Computed values

compound; symmetry; case; functional; result
TiFe2In; P4/mmm; spins up-up-down-down; TM; magnetic moment 0.00 Bohr magnetons per atom
La2Sc4As2S; Cm; -; DFT-HSE06; calculated energy gap 0.00 eV
K2LiAgBr2Cl2; Pmm2; -; DFT-HSE06; "energy at which optical absorption first reaches 10 per micrometre 5.317 eV; reflectivity R(λ = 589 nm) 7.722 %; refractive index at 589 nm 1.770; imaginary refractive index (589 nm) 0.000; refractive index at 193 nm 2.105; imaginary refractive index (193 nm) 0.247"
SrMg2Sb2O8; R-3; +1.5% (0001) biaxial strain; DFT-HSE06; calculated energy gap 3.60 eV
Ru3Co; Immm; -; DFT-r2SCAN; V/N 13.4 Å³/atom
La2NiCuSi4; Amm2; -; MACE-MPA-0 (machine-learned potential); V/N 18.5 Å³/atom
magnesium tetraboride; Pnma; -1.2% (100) biaxial strain; SevenNet-0 (machine-learned potential); "strain energy per atom 2.356 meV/atom; mean in-plane normal stress in the tension-positive convention -3.425 GPa"
SrInAlSe4; P4/nbm; -; DFT-r2SCAN; mh* (harmonic average over directions) 0.845 m₀